DFT results

With HSE06, we obtain for Ba$_{4}$BiInO$_{8}$ (Cmmm, orthorhombic) an electronic permittivity of 4.11, a refractive index of 2.03, a birefringence of 0.029, a reflectance below the gap of 0.115 and an electronic polarisability of 29.4 Å³ per formula unit.
With HSE06, we obtain for Na$_{3}$BeAlSi$_{2}$O$_{8}$ (P2$_{1}$2$_{1}$2, orthorhombic) an electronic permittivity of 2.34, a refractive index of 1.53, a birefringence of 0.005, a reflectance below the gap of 0.044 and an electronic polarisability of 13.2 Å³ per formula unit.
With r2SCAN+U and HSE06, we obtain for FeTaNbO6 (P42nm) (remark: has imaginary modes) an electronic permittivity of 5.25, a refractive index of 2.29, a birefringence of 0.118, a reflectance below the gap of 0.154, an electronic polarisability of 14.6 Å³ per formula unit and a highest polar longitudinal frequency of 858 cm-1.
Calculations on CaCrP$_{2}$O$_{7}$ (P$\bar{1}$, triclinic) with HSE06 yield an electronic permittivity of 2.79, a refractive index of 1.67, a birefringence of 0.029, a reflectance below the gap of 0.063 and an electronic polarisability of 11.9 Å³ per formula unit.
With r2SCAN+U and HSE06, we obtain for Cs$_{2}$MnF$_{6}$ (cesium hexafluoromanganate(IV)) (Fm$\bar{3}$m, cubic) an electronic permittivity of 2.16, an ionic permittivity of 2.84, a refractive index of 1.47, a birefringence of 0.000, a reflectance below the gap of 0.036 and an electronic polarisability of 11.9 Å³ per formula unit.
Calculations on Y$_{3}$ONSe$_{2}$ (C2/m, monoclinic) with HSE06 yield an electronic permittivity of 5.67, a refractive index of 2.38, a birefringence of 0.073, a reflectance below the gap of 0.167 and an electronic polarisability of 21.1 Å³ per formula unit.
Calculations on BaGd$_{2}$S$_{4}$ (Pnma, orthorhombic) with r2SCAN+rVV10 and HSE06 yield an electronic permittivity of 5.41, an ionic permittivity of 9.01, a refractive index of 2.33, a birefringence of 0.065, a reflectance below the gap of 0.159 and an electronic polarisability of 25.9 Å³ per formula unit.
Calculations on MgAs$_{2}$ (I4$_{1}$22, tetragonal) with HSE06 yield an electronic permittivity of 9.17, a refractive index of 3.03, a birefringence of 0.137, a reflectance below the gap of 0.254 and an electronic polarisability of 12.7 Å³ per formula unit.
Calculations on 8H-zinc sulfide (P6$_{3}$mc, hexagonal) with HSE06 yield an electronic permittivity of 5.13, a refractive index of 2.27, a birefringence of 0.006, a reflectance below the gap of 0.150 and an electronic polarisability of 5.42 Å³ per formula unit. Measurements on ZnS (wurtzite, P63mc) find a size of the birefringence of 0.004 (single crystal, at 1400 nm). Measurements on ZnS (zincblende, F-43m) find an electronic permittivity of 5.105 (polycrystal, CVD multispectral grade, high-frequency limit) and a refractive index of 2.25 (at 10600 nm).
Calculations on CaSnO$_{3}$ (calcium stannate) (R$\bar{3}$, rhombohedral) with r2SCAN yield an electronic permittivity of 3.58, an ionic permittivity of 6.56, a refractive index of 1.89, a birefringence of 0.084, a reflectance below the gap of 0.095 and an electronic polarisability of 7.38 Å³ per formula unit.
Calculations on CuMg3O4 (Cmmm) with HSE06 yield an electronic permittivity of 3.51, a refractive index of 1.87, a birefringence of 0.043, a reflectance below the gap of 0.092 and an electronic polarisability of 8.15 Å³ per formula unit.
With r2SCAN and PBEsol+U, we obtain for Ag$_{2}$NiGeS$_{4}$ (P1, triclinic) an electronic permittivity of 9.96, an ionic permittivity of 2.50, a refractive index of 3.16, a birefringence of 0.202, a reflectance below the gap of 0.269 and an electronic polarisability of 29.8 Å³ per formula unit.
With r2SCAN, we obtain for PbTi$_{2}$O$_{5}$ (Pmmn, orthorhombic) an electronic permittivity of 4.84, an ionic permittivity of 25.7, a refractive index of 2.20, a birefringence of 0.038, a reflectance below the gap of 0.141 and an electronic polarisability of 14.7 Å³ per formula unit.
With r2SCAN+U and HSE06, we obtain for orthorhombic holmium chromite an electronic permittivity of 4.60, an ionic permittivity of 10.9, a refractive index of 2.15, a birefringence of 0.037, a reflectance below the gap of 0.133 and an electronic polarisability of 7.05 Å³ per formula unit.
With r2SCAN+U and HSE06, we obtain for Cs$_{2}$KCoF$_{6}$ (Immm, orthorhombic) an electronic permittivity of 2.30, an ionic permittivity of 4.62, a refractive index of 1.52, a birefringence of 0.009, a reflectance below the gap of 0.042 and an electronic polarisability of 13.2 Å³ per formula unit.
With HSE06, we obtain for SmSF (P4/nmm, tetragonal) an electronic permittivity of 5.14, a refractive index of 2.27, a birefringence of 0.270, a reflectance below the gap of 0.150 and an electronic polarisability of 7.15 Å³ per formula unit.